Calculations on a vacuum-separated HfO₂ (001) slab containing 8 cation planes and constructed from the non-centrosymmetric orthorhombic structure (space group Pca2_1) (2 H₂O added per 26 Å² cell on each of the two surfaces, polar c axis, (+) and (−) faces those of the as-cut slab) with r2SCAN+rVV10 (remark: not checked against measurements; the film left that phase as it relaxed, and what it became depends on the search) yield a mean cation Bader charge in cation layer 1 (counted from the polarization's positive face) of 2.68 e, a mean cation Bader charge in cation layer 2 (counted from the polarization's positive face) of 2.66 e, a mean cation Bader charge in cation layer 3 (counted from the polarization's positive face) of 2.65 e, a mean cation Bader charge in cation layer 4 (counted from the polarization's positive face) of 2.65 e, a mean cation Bader charge in cation layer 5 (counted from the polarization's positive face) of 2.65 e and a mean cation Bader charge in cation layer 6 (counted from the polarization's positive face) of 2.65 e.
Calculations on a Pbcn ZrO₂ (100) slab in vacuum (6 cation layers) (5.0 × 5.6 × 5.2 Å cell setting, -1.5% equibiaxial strain, adsorbate-free) with r2SCAN+rVV10 (remark: not checked against measurements; the Pbcn crystal isn't quite a minimum; the film left that phase as it relaxed, and what it became depends on the search) yield a mean cation Bader charge in cation layer 1 (counted from the surface, mean of both faces) of 2.58 e, a mean cation Bader charge in cation layer 2 (counted from the surface, mean of both faces) of 2.66 e and a mean cation Bader charge in cation layer 3 (counted from the surface, mean of both faces) of 2.67 e.